Computed values

Within DFT (r2SCAN), H at an interstitial site in a-SnO2 (q = -1, hydroxyl site: O coordinated by Sn (2.10 Å), Sn (2.11 Å), next O 1.72 Å away from H) (remark: a learned potential made the glass; this method's wavenumbers just missed their lab check) is found to have a harmonic O-H stretch wavenumber of 3132 cm-1, a O-H bond length of 0.995 Å and a Bader charge of H of 0.63 e.

Within HSE06 ΔSCF on r²SCAN geometries, the (P_Ge + N_O) complex in hexagonal GeO2 (charge 0, atom: P with 1 N at 1.54 Å and 3 O at 1.58 to 1.59 Å, part of the defect) (remark: such values missed their lab check, which had only other elements) is found to have a core-level P 2p binding-energy shift (relative to P on Ge's site at charge +1) of -2.08 eV.

Within r²SCAN on HSE06 geometries, the Co_Ti defect in tetragonal O3SrTi in I4/mcm (charge -1, spin 2, about C1 symmetry, nucleus: Ti with 6 O at 1.87 to 2.04 Å, 3.88 Å from the atom with the most spin) (remark: hardly checked against measurements for such a metal; the ground state is unsure; some of the distortion may be the host's own; in a test radical the isotropic part was over 25% off the all-electron value) is found to have an isotropic ⁴⁷Ti hyperfine coupling a of -1.90 MHz and an axial ⁴⁷Ti hyperfine coupling b (A∥ = a + 2b) of -0.31 MHz.

Interstitial Pt in ferroelectric LiTaO3 in R3c was studied in G0W0 from r²SCAN + r²SCAN relaxation energies (remark: a lower state may be missing; spin-orbit coupling matters here, and is left out; less sure for a partly filled d or f shell; the host's gap is unsure; the guest may have taken a host atom's site; not converged with the cell's size; not checked against measurements), where its transition level above valence band (+2/0) equals 3.48 eV.

The (Ge_Ga + Fe_Ga) complex in wurtzite GaN (total spin moment of 5 μB in the +1 charge state and 4 μB in the 0 charge state) was studied in DFT (r2SCAN) (remark: such values missed their lab check), where its emission width at 0 K (hole capture at charge 0) equals 0.42 eV.

Within HSE06 ΔSCF, an O atom (bonded to 1 Ga at 1.91 Å, 1 Sn at 2.03 Å and 1 In at 2.14 Å; bonded to the added Sn; 1.5 Å into the amorphous InGaZnO4 from the interface) at Sn on Ga's site with added F (charge 0; 2.8 Å into the amorphous InGaZnO4 from the interface) in a stack of a-Al2O3 on a-InGaZnO4 (remark: atoms' shifts narrowly missed their lab check; one small model of the interface; includes a wider rearrangement of the stack) is found to have a core-level O 1s binding-energy shift (relative to the mean line inside the amorphous InGaZnO4 without the defect) of 0.06 eV.

an interstitial O2 molecule in a-InGaO with In:Ga = 1:5 was studied in HSE06 (relaxed in HSE06) (remark: a learned potential made the glass; not checked against measurements, and a related check on crystals missed), where its standard deviation over sites beside voids of the effective correlation energy U equals 0.36 eV.

Within RPBE ΔSCF on r²SCAN+rVV10 geometries, a surface Ti atom (bonded to 5 N, and to F and W of the adsorbate; 0.1 Å above the adsorbate-free surface's top heavy atom; one of 2 alike) beside the adsorbed product of the step WF5* → WF4* + F* (earlier: WF6 dissociates at its bond to F) on pristine TiN(100) (at a coverage of 0.86/nm²) (remark: its lab check passed, but had no case like this; the product may have lower forms) is found to have a core-level Ti 2p3/2 binding-energy shift (relative to the substrate's own line) of 0.00 eV.

Within DFT (r2SCAN), Fe at the bcc Mo Σ5 (210)[001] symmetric tilt GB (solute coverage of one atom per 0.89 nm²) (remark: not checked against measurements) is found to have a free-surface segregation energy from a substitutional site in bulk Mo (negative if bound) (solute left where the cleavage finds it) of -0.94 eV.

The complex formed by a vanadium interstitial defect and gold at a substitutional site in diamond cubic Si in Fd-3m (charge +1, spin 1/2, about C2v symmetry, nucleus: Si with 3 Si at 2.35 to 2.39 Å, 1 V at 2.43 Å and 1 Au at 2.46 Å, 2.43 Å from the atom with the most spin, mean of 2 alike) was studied in hybrid DFT (HSE06) (remark: the ground state is unsure; may be spin-contaminated; the isotropic part lacks core polarization), where its principal ²⁹Si hyperfine value (smallest in size) equals 72.2 MHz, its principal ²⁹Si hyperfine value (middle in size) equals 77.1 MHz and its principal ²⁹Si hyperfine value (largest in size) equals 129 MHz.

Within r²SCAN+rVV10, a 5-atom Al cluster on monolayer 1T-SnS2 (lowest form found, unreacted with the surface) (remark: this method missed its lab check; the intact adatom is only metastable; a larger cell may hold a lower, longer shape; rests on an intact structure that is metastable against reacting with the surface) is found to have a binding energy per atom against isolated adatoms (positive if bound) of 0.38 eV and an energy to detach one atom as an isolated adatom of -0.57 eV.

an O vacancy with 2 N in place of 2 O beside it near the interface of amorphous Al2O3 on amorphous InGa3Zn2O8 (0.3 Å into the amorphous InGa3Zn2O8 from interface 1) was studied in DFT (r2SCAN) (remark: one site in one model; involves a charge at which two N have bonded as N2 or its anion; the defect moves or rebonds away from this site; includes a wider rearrangement of the stack; an unsure charge correction; the same calculation in HSE06 missed its lab check), where its transition level above valence band of amorphous InGa3Zn2O8 (+6/+3) equals 1.11 eV.

Within DFT (r2SCAN), a Zn atom (neighbours O at 2.00, 2.01, 2.02 and 2.16 Å; H at 1.77 Å; nearest metal Zn at 2.92 Å; 1.77 Å from the defect) at interstitial H (charge -1; as H on metal; nearest metals Zn at 1.8 Å, Zn at 1.8 Å, Zn at 2.6 Å, Zn at 2.8 Å and Zn at 2.8 Å) in amorphous Ga-Zn oxide (Ga:Zn = 1:5) (remark: such values missed their lab check; a learned potential made the glass; usually not the lowest form at this charge) is found to have a quadrupole coupling C_Q of ⁶⁷Zn of -4.3 MHz and a field-gradient asymmetry η of 0.53.

diffusion of subsurface P toward the Cu(100) surface (1.7 P atoms/nm², from the most stable site 2.15–4.3 Å below the surface to the most stable surface site) was studied in BEEF-vdW + harmonic transition-state theory on rescaled rev-vdW-DF2 geometries and vibrations (remark: not checked against measurements; the saddle leads to a state with a displaced host atom), where its log10 of the rate constant in s⁻¹ (200 °C) equals 11.0, its log10 of the rate constant in s⁻¹ (300 °C) equals 11.4 and its log10 of the rate constant in s⁻¹ (400 °C) equals 11.6.

One impact of a neutral 50 eV Ar atom on reconstructed F-terminated a-SiO2 surface (incident 30° off normal, on a line 1.24 Å from O 2.6 Å below the top and 1.90 Å from Si 4.0 Å below the top, slab at 0 K, at peak force on the projectile) was studied in PBEsol on r²SCAN geometries (remark: not checked against measurements; one trajectory, not a mean; a learned potential made the glass), where its potential energy (relative to the slab at rest and the projectile far away) equals 7.37 eV.

decomposition of adsorbed CHCCCO to adsorbed CHCC and adsorbed CO on the Ir(100) surface was studied in harmonic transition-state theory on RPBE//rev-vdW-DF2, where its log10 of the forward rate constant in s⁻¹ (200 °C) equals 8.8, its log10 of the forward rate constant in s⁻¹ (300 °C) equals 9.6, its log10 of the forward rate constant in s⁻¹ (400 °C) equals 10.2 and its log10 of the backward rate constant in s⁻¹ (300 °C, per site at unit coverages) equals 2.5.

Within r²SCAN-D4/SMD//B3LYP-D4, the aqueous reaction HOOCCOOH + Ti(OH)3(OTi(OH)3) → Ti(OH)3(OC(O)(C(O)(OH))) + Ti(OH)4 (pure water as a continuum only, non-dissociated solutes at 1 mol/L) (remark: checked against only a few measurements) is found to have a Gibbs energy of reaction at 25 °C of 10.8 kJ/mol.

Within HISS, Zn on Hf's site in HfZrO4 in Pc (net spin 1 μB at charge -1 and 0 μB at charge -2) (remark: one charge is never the lowest (negative U); such values missed their lab check) is found to have a relaxation energy (charge -1, from the geometry of charge -2) of 1.47 eV, a Huang Rhys factor (charge -1, from the geometry of charge -2) of 43, an effective phonon energy (charge -1, along the -1/-2 configuration coordinate) of 30 meV, a relaxation energy (charge -2, from the geometry of charge -1) of 1.55 eV, a Huang Rhys factor (charge -2, from the geometry of charge -1) of 41 and an effective phonon energy (charge -2, along the -1/-2 configuration coordinate) of 34 meV.

Within DFT (r2SCAN), an O atom (bonded to 2 Ga and 1 Zn; 3.53 Å from the defect) at interstitial H (charge -1; as a hydroxyl; nearest metals Ga at 2.4 Å, Ga at 2.5 Å, Ga at 2.9 Å, Ga at 3.0 Å and Ga at 3.2 Å) in amorphous Ga-Zn oxide (Ga:Zn = 5:1) (remark: such values missed their lab check; a learned potential made the glass; metals trap two of the electrons; includes a lasting rearrangement of the glass; the sign means little, as η is near 1) is found to have a quadrupole coupling C_Q of ¹⁷O of -5.14 MHz and a field-gradient asymmetry η of 0.98.

ring-opening of surface-bound cyclo[C(CH)CHCHCHCH] into CHCHCHCHCCH* on the hafnium/nitrogen-terminated (100) facet of HfN was studied in optB88-vdW//rev-vdW-DF2 (remark: the same calculation in rev-vdW-DF2 missed its lab check), where its activation barrier from the adsorbed reactant equals 1.42 eV.

InSb (F-43m) with S on 6.25% of the Sb sites (9.0×10²⁰ cm⁻³) (periodic array of neutral dopants, at the undoped r2SCAN+rVV10 lattice, no spin-orbit coupling) was studied in TASK on r²SCAN geometries (remark: not checked against measurements; the mass is rough, as the band is strongly mixed), where its band velocity relative to the undoped band's (corrected for the array's band folding, at the Fermi surface) equals 0.92.

a 3-layer stack of α-In2Se3-type In2S3 (fourfold side down) in AbBcA BaAcB AbBcA stacking (atomic planes listed from the bottom, A/B/C for anions and a/b/c for cations) was studied in r²SCAN+rVV10 (remark: rough, as the gap is nearly or fully closed), where its spacing between the facing atomic planes of layers 1 and 2 (from the bottom) equals 2.997 Å and its spacing between the facing atomic planes of layers 2 and 3 (from the bottom) equals 2.994 Å.

Within ωB97M-V//ωB97X-D3(BJ), the gas-phase addition OsO4 + HF → OsO3(OH)F (remark: not checked against measurements) is found to have a reaction enthalpy at 298 K of 54.3 kJ/mol, a Gibbs energy of reaction at 100 °C and 1 bar of 100.9 kJ/mol, a Gibbs energy of reaction at 200 °C and 1 bar of 113.5 kJ/mol, a Gibbs energy of reaction at 300 °C and 1 bar of 126.1 kJ/mol and a Gibbs energy of reaction at 400 °C and 1 bar of 138.6 kJ/mol.

Within HSE06 on r²SCAN geometries, a Zn atom (bonded to 3 O; 3.98 Å from the defect) at interstitial H (charge -1; as H on metal; nearest metals In at 1.7 Å, Zn at 1.8 Å, In at 2.1 Å, In at 3.3 Å and In at 3.4 Å) in amorphous In-Zn-O with In:Zn = 2:1 (remark: such values missed their lab check; a learned potential made the glass; usually not the lowest form at this charge) is found to have a quadrupole coupling C_Q of ⁶⁷Zn of 51.4 MHz.